Simulation summary

Task: estimate the r2SCAN result for LaPt2Ga2 (space group I4/mmm).
Answer: volume 20 Å³ per atom

Q: What does r2SCAN give for the Ti-Ir-Sn compound Ti₂Ir₂Sn (space group P4/mbm, no. 127)?
A: The reflectance (450 nm) is 58 %, the reflectance (550 nm) is 59 %, the reflectance (633 nm) is 54 % and the reflectance (650 nm) is 54 %.

Q: What does r2SCAN+rVV10 give for the Ba-Ca-Pd-Ga compound BaCaPdGa (space group R3m, no. 160) (remark: metallic, and in good metals electrons carry most of the heat)?
A: The electronic thermal conductivity by Wiedemann Franz at 300 K (r2SCAN) is 10 W/(m K), the bulk over shear modulus is 4.57, the longitudinal sound speed is 2.58 km/s, the transverse sound speed is 1.06 km/s, the mean sound speed is 1.20 km/s, the Debye temperature is 112 K and the minimum lattice thermal conductivity is 0.26 W/(m K).

Q: What does r2SCAN+U give for KMgUBr6 (space group P-31c)?
A: The mean Bader charge (K) is 0.87 e, the mean Bader charge (Mg) is 1.72 e, the mean Bader charge (U) is 2.04 e and the mean Bader charge (Br) is -0.77 e.

Q: What does r2SCAN give for Zr3RuAl3Si2 (space group P-62m)?
A: The mean Bader basin volume (Zr) is 14.8 Å³, the mean Bader basin volume (Ru) is 31.0 Å³, the mean Bader basin volume (Al) is 8.4 Å³ and the mean Bader basin volume (Si) is 25.8 Å³.

Q: What does r2SCAN give for thallium bismuth plutonium oxide (TlBi₂PuO₈) (space group C2/m, no. 12)?
A: The energy above hull is 79 meV/atom, the cohesive energy is 4.26 eV/atom, the density is 8.64 g/cm³ and the formation energy with spin-orbit coupling is -1.496 eV/atom.

Task: estimate the r2SCAN result for PdNb2O6 (space group C2/c).
Answer: mean electron mass 1.30 electron masses

Task: estimate the r2SCAN+rVV10 result for CuZnI3 (space group P-1).
Answer: energy above hull 57 meV/atom, cohesive energy 2.46 eV/atom, density 5.14 g/cm³ and formation energy with spin-orbit coupling -0.410 eV/atom

Q: What does r2SCAN give for the Sc-Mg-Pd compound Sc₃Mg₄Pd₄ (space group Immm, no. 71)?
A: The interband ε2 (3 eV) is 7.2 and the interband ε2 (5 eV) is 6.3.

Q: What does r2SCAN give for the Y-Zn-Sn compound Y₂Zn₂Sn (space group Cmmm, no. 65)?
A: The states at the Fermi level per eV per atom of its element (Y 4d) is 1.19, the states at the Fermi level per eV per atom of its element (Zn 3d) is 0.019, the states at the Fermi level per eV per atom of its element (Sn 5s) is 0.016 and the states at the Fermi level per eV per atom of its element (Sn 5p) is 0.32.

Q: What does r2SCAN give for cubic copper(I) nitride?
A: The field gradient Vzz (Cu) is -7.04 ×10²¹ V/m², the field gradient's asymmetry (Cu) is 0.00, the quadrupole coupling size (Cu) is 37.5 MHz, the highest NQR line (Cu) is 18.7 MHz and the field gradient Vzz (N) is 0.00 ×10²¹ V/m².

Q: What does r2SCAN+rVV10 give for La₄SnPSe₂ (space group P2/m, no. 10)?
A: The absorption of a small sphere in water (400 to 700 nm) is 14 μm²/μm³ and the absorption of a small sphere in water (700 to 1350 nm) is 8.1 μm²/μm³.

Task: estimate the r2SCAN result for La2MnPt6B (space group R-3m).
Answer: sizes of spin moments (with spin-orbit coupling, Mn) 3.91 μB

Q: What does r2SCAN give for MoPd2Ge3 (space group Pmc21)?
A: The states at the Fermi level is 0.29 per eV per atom.

Task: estimate the r2SCAN result for Pb₂ZnSi₂O₇ (space group P4̄2₁m, no. 113).
Answer: electron density of states mass 0.39 m_e, effective density of conduction states at 300 K 6.1e+18 per cm³, distance to the next conduction band 1.27 eV, hole mass 3.8 m_e, hole density of states mass 3.7 m_e and effective density of valence states at 300 K 1.8e+20 per cm³

Task: estimate the r2SCAN result for BaLaMgTaO₆ (space group F4̄3m, no. 216).
Answer: gap slope with pressure 28.8 meV/GPa, calculated gap slope with log volume -4.50 eV, calculated least direct gap slope with log volume -4.52 eV and hydrostatic bulk modulus 156 GPa